DFT results

Ta at the Σ7 (321)[-111] symmetric tilt grain boundary in bcc Mo, substituting for Mo, 2.69 solute atoms per nm²
functional: PBEsol + Landauer transport
remark: the same calculation in r2SCAN missed its lab check on pure metals' clean boundaries; may not be converged
specific resistance added to the clean boundary's: 0.053 fΩ m²
specific resistance: 0.791 fΩ m²
mean electron reflection probability: 49.4 %
Landauer conductance per area: 0.6239 ×10¹⁵ S/m²

CsCl-type RuAl Σ3 (111)[11̄0] symmetric tilt boundary with Al replacing Ru, 1.62 solute atoms/nm²
functional: PBEsol + Landauer transport
remark: the same calculation in r2SCAN missed its lab check on pure metals' clean boundaries; may not be converged
specific resistance added to the clean boundary's: 0.38 fΩ m²
specific resistance: 1.88 fΩ m²
mean electron reflection probability: 72.3 %
Landauer conductance per area: 0.3853 ×10¹⁵ S/m²

F at the Σ5 (310)[001] symmetric tilt grain boundary in bcc W, interstitially segregated, 1.26 solute atoms per square nanometre
functional: r2SCAN + Landauer transport
remark: this method missed its lab check on pure metals' clean boundaries; may not be converged
specific resistance added to the clean boundary's: 0.080 fΩ m²
specific resistance: 1.21 fΩ m²
mean electron reflection probability: 51.3 %
Landauer conductance per area: 0.4239 ×10¹⁵ S/m²

interstitial carbon at an asymmetric 64° grain boundary in hexagonal close-packed ruthenium, boundary planes (8 9̄ 1 12)/(3 2 5̄ 1̄8), site 101 of 106, sorted from most to least stable with an ML potential, 0.8 solute atoms nm⁻²
functional: r2SCAN + Landauer transport
remark: this method missed its lab check on pure metals' clean boundaries
specific resistance added to the clean boundary's: 0.061 fΩ m²
specific resistance: 0.753 fΩ m²
mean electron reflection probability (incident from the (8 -9 1 12) grain): 55.6 %
mean electron reflection probability (incident from the (3 2 -5 -18) grain): 57.4 %
Landauer conductance per area: 0.7508 ×10¹⁵ S/m²

P-substituted Σ5 (210)[001] STGB (Ni site) of CsCl-type NiAl, 2.73 solute atoms/nm²
functional: PBEsol + Landauer transport
remark: the same calculation in r2SCAN missed its lab check on pure metals' clean boundaries; may not be converged
specific resistance added to the clean boundary's: 0.361 fΩ m²
specific resistance: 1.14 fΩ m²
mean electron reflection probability: 53.9 %
Landauer conductance per area: 0.4713 ×10¹⁵ S/m²

F impurity in the coherent twin boundary (Σ3 [11̄0](111) symmetric tilt) of FCC Cu, Cu-site substitution, solute areal density 6.02 nm⁻²
functional: r2SCAN + Landauer transport
remark: this method missed its lab check on pure metals' clean boundaries; the solute hardly binds there; the solute's site lies off the boundary plane; may not be converged
specific resistance added to the clean boundary's: 1.18 fΩ m²
specific resistance: 1.20 fΩ m²
mean electron reflection probability: 57.3 %
Landauer conductance per area: 0.4765 ×10¹⁵ S/m²

Cu substituting for Al at the Σ3 (112)[1-10] symmetric tilt grain boundary in L12 Al3Sc, 1.22 solute atoms/nm²
functional: PBEsol + Landauer transport
remark: the same calculation in r2SCAN missed its lab check on pure metals' clean boundaries; the solute hardly binds there; the solute's site lies off the boundary plane; may not be converged
specific resistance added to the clean boundary's: 0.2 fΩ m²
specific resistance: 1.93 fΩ m²
mean electron reflection probability: 52.2 %
Landauer conductance per area: 0.2699 ×10¹⁵ S/m²

Σ11 (113)[11̄0] symmetric tilt grain boundary of CaF2-structured CoSi₂ with substitutional Ru on Si sites, 1.07 solute atoms/nm²
functional: LAK + Landauer transport
remark: the same calculation in r2SCAN missed its lab check on pure metals' clean boundaries; may not be converged
specific resistance added to the clean boundary's: -0.010 fΩ m²
specific resistance: 2.05 fΩ m²
mean electron reflection probability: 61.9 %
Landauer conductance per area: 0.3022 ×10¹⁵ S/m²

B at the Σ5 (210)[001] symmetric tilt grain boundary in fcc Ir, interstitial, 6.05 solute atoms per nm²
functional: PBEsol + spin-orbit coupling + Landauer transport
remark: the same calculation in r2SCAN missed its lab check on pure metals' clean boundaries; the solute changed the boundary's structure; may not be converged
specific resistance added to the clean boundary's: 0.413 fΩ m²
specific resistance: 0.909 fΩ m²
mean electron reflection probability: 64.0 %
Landauer conductance per area: 0.7041 ×10¹⁵ S/m²

Si at the Σ11 (113)[1-10] symmetric tilt grain boundary in fcc Rh, substituting for Rh, 8.35 solute atoms per nm²
functional: r2SCAN + Landauer transport
remark: this method missed its lab check on pure metals' clean boundaries; the solute changed the boundary's structure; may not be converged
specific resistance added to the clean boundary's: 0.332 fΩ m²
specific resistance: 0.526 fΩ m²
mean electron reflection probability: 55.3 %
Landauer conductance per area: 1.052 ×10¹⁵ S/m²